Calculations on VSi6C6HS2 in P3m1, no. 156 with r2SCAN meta-GGA yield a largest atomic moment of 1.24 μB, a magnetisation of 0.00 T, a size of the spin polarisation at Fermi level of 0.00 % and a lead of parallel spins over the best other order of -109 meV per magnetic atom.
Calculations on Cd2Zn5Fe2S10 in Pma2 with r²SCAN+rVV10 yield a largest atomic moment of 3.43 μB, a magnetisation of 0.00 T and a lead of parallel spins over the best other order of -447 meV per magnetic atom.
Calculations on La2Ni2Se5 in Pbam with r²SCAN+rVV10 yield a largest atomic moment of 1.01 μB, a magnetisation of 0.00 T, a size of the spin polarisation at Fermi level of 0.00 % and a lead of parallel spins over the best other order of -40 meV per magnetic atom.
Calculations on Bi2CoSnO6 in P2_1/c, no. 14 with r²SCAN+U+rVV10 yield a largest atomic moment of 2.62 μB, a magnetisation of 0.00 T and a lead of parallel spins over the best other order of -4 meV per magnetic atom.
Calculations on Rb3CoO2 in Pnma with r2SCAN meta-GGA yield a largest atomic moment of 1.67 μB and a magnetisation of 0.00 T.
Calculations on CoWO3(CO3) in Pc, no. 7 with r²SCAN+U+rVV10 yield a largest atomic moment of 2.61 μB, a magnetisation of 0.00 T and a lead of parallel spins over the best other order of -3 meV per magnetic atom.
Calculations on BiCo2GaO5 in Pca2_1, no. 29 with r²SCAN+U+rVV10 yield a largest atomic moment of 2.46 μB, a magnetisation of 0.00 T and a lead of parallel spins over the best other order of -45 meV per magnetic atom.
With r2SCAN meta-GGA, we obtain for SrIr2O5 in Pbcm, no. 57 (remark: the magnetic order is undecided) a largest atomic moment of 0.29 μB, a magnetisation of 0.15 T, a size of the spin polarisation at Fermi level of 21 % and a lead of parallel spins over the best other order of 0.0 meV per magnetic atom.
With r2SCAN meta-GGA, we obtain for Hf2NbFe in P4/nmm, no. 129 (remark: the magnetic order is undecided) a largest atomic moment of 1.78 μB, a magnetisation of 0.13 T, a size of the spin polarisation at Fermi level of 7 % and a lead of parallel spins over the best other order of 1 meV per magnetic atom.
Calculations on CaMnTiN3 in C2/m, no. 12 with r²SCAN+rVV10 yield a largest atomic moment of 2.88 μB, a magnetisation of 0.00 T and a lead of parallel spins over the best other order of -217 meV per magnetic atom.
With r2SCAN meta-GGA, we obtain for Gd2NbO5 in C2/m, no. 12 a largest atomic moment of 6.87 μB, a magnetisation of 0.00 T and a lead of parallel spins over the best other order of -3 meV per magnetic atom.
With r2SCAN meta-GGA, we obtain for Bi2CuO6 in P2_1/c, no. 14 a largest atomic moment of 0.79 μB, a magnetisation of 0.12 T, a size of the spin polarisation at Fermi level of 84 % and a lead of parallel spins over the best other order of 8 meV per magnetic atom.
Calculations on La3Ni26 in P-3m1, no. 164 with r2SCAN meta-GGA (remark: the magnetic order is undecided) yield a largest atomic moment of 0.79 μB, a magnetisation of 0.41 T, a size of the spin polarisation at Fermi level of 58 % and a lead of parallel spins over the best other order of 4 meV per magnetic atom.
With HSE06 hybrid DFT, we obtain for Cu5O4F in P1, no. 1 a largest atomic moment of 0.73 μB, a magnetisation of 0.00 T and a lead of parallel spins over the best other order of -19 meV per magnetic atom.
With r2SCAN meta-GGA, we obtain for LaHfFe2 in Pmm2, no. 25 (remark: the magnetic order is undecided) a largest atomic moment of 2.71 μB, a magnetisation of 0.00 T, a size of the spin polarisation at Fermi level of 0.00 % and a lead of parallel spins over the best other order of 0.0 meV per magnetic atom.
With r2SCAN meta-GGA, we obtain for Sc2RhO5 in P-3c1, no. 165 (remark: the magnetic order is undecided) a largest atomic moment of 0.56 μB, a magnetisation of 0.13 T, a size of the spin polarisation at Fermi level of 100 % and a lead of parallel spins over the best other order of 0.0 meV per magnetic atom.
With r²SCAN+rVV10, we obtain for CrSn3P4 in P21 (remark: the magnetic order is undecided) a largest atomic moment of 2.78 μB, a magnetisation of 0.14 T, a size of the spin polarisation at Fermi level of 63 % and a lead of parallel spins over the best other order of 3 meV per magnetic atom.
With r²SCAN+U, we obtain for OsVO4 in I4_1md, no. 109 a largest atomic moment of 1.03 μB and a magnetisation of 0.00 T.
With r2SCAN meta-GGA, we obtain for Fe5Al8 in I-43m a largest atomic moment of 2.39 μB, a magnetisation of 0.00 T, a size of the spin polarisation at Fermi level of 0.00 % and a lead of parallel spins over the best other order of -31.1 meV per magnetic atom.
Calculations on ZrCoPd2 in Pc, no. 7 with r2SCAN meta-GGA (remark: the magnetic order is undecided) yield a largest atomic moment of 1.73 μB, a magnetisation of 0.18 T, a size of the spin polarisation at Fermi level of 19 % and a lead of parallel spins over the best other order of 0.0 meV per magnetic atom.
With r²SCAN+U, we obtain for BaMgVF6 in P-31m, no. 162 a largest atomic moment of 2.27 μB, a magnetisation of 0.00 T and a lead of parallel spins over the best other order of -40 meV per magnetic atom.
With r2SCAN meta-GGA, we obtain for Ti2MoFe4Sn in P4/mmm, no. 123 a largest atomic moment of 2.03 μB, a magnetisation of 0.00 T and a size of the spin polarisation at Fermi level of 0.00 %.
With r2SCAN meta-GGA, we obtain for Y6B in R-3m, no. 166 (remark: the magnetic order is undecided) a largest atomic moment of 0.42 μB, a magnetisation of 0.19 T, a size of the spin polarisation at Fermi level of 1 % and a lead of parallel spins over the best other order of 0.0 meV per magnetic atom.
Calculations on In2RuO6 in I-42m, no. 121 with r2SCAN meta-GGA yield a largest atomic moment of 0.73 μB, a magnetisation of 0.00 T, a size of the spin polarisation at Fermi level of 0.00 % and a lead of parallel spins over the best other order of -26 meV per magnetic atom.
With r2SCAN meta-GGA, we obtain for Zn2Ru2O5 in Cmc21 (remark: the magnetic order is undecided) a largest atomic moment of 0.62 μB, a magnetisation of 0.00 T and a size of the spin polarisation at Fermi level of 0.00 %.
Calculations on V2SiO4 in Fddd, no. 70 with r²SCAN+U yield a largest atomic moment of 2.20 μB, a magnetisation of 0.00 T and a lead of parallel spins over the best other order of -106 meV per magnetic atom.
Calculations on TiNb4Te2S6 in P-1 with r2SCAN meta-GGA (remark: the magnetic order is undecided) yield a largest atomic moment of 0.79 μB, a magnetisation of 0.04 T, a size of the spin polarisation at Fermi level of 10 % and a lead of parallel spins over the best other order of 0.0 meV per magnetic atom.
Calculations on Ba2TiTaO6 in P4/mmm, no. 123 with r2SCAN meta-GGA yield a largest atomic moment of 0.41 μB, a magnetisation of 0.00 T, a size of the spin polarisation at Fermi level of 0.00 % and a lead of parallel spins over the best other order of -19 meV per magnetic atom.
Calculations on NiGaSbS4 in R-3m, no. 166 with r²SCAN+rVV10 yield a largest atomic moment of 1.39 μB, a magnetisation of 0.00 T and a lead of parallel spins over the best other order of -2 meV per magnetic atom.
With r²SCAN+U, we obtain for SrFe4V2O12 in R3m, no. 160 a largest atomic moment of 3.85 μB, a magnetisation of 0.00 T and a lead of parallel spins over the best other order of -187 meV per magnetic atom.
Calculations on La2FeNi9 in Immm, no. 71 with r2SCAN meta-GGA yield a largest atomic moment of 2.99 μB, a magnetisation of 0.40 T, a size of the spin polarisation at Fermi level of 50 % and a lead of parallel spins over the best other order of 127 meV per magnetic atom.
With HSE06 hybrid DFT, we obtain for LiCu3Mn5O12 in I2_12_12_1, no. 24 (remark: the magnetic order is undecided) a largest atomic moment of 2.86 μB, a magnetisation of 0.84 T and a lead of parallel spins over the best other order of 10 meV per magnetic atom.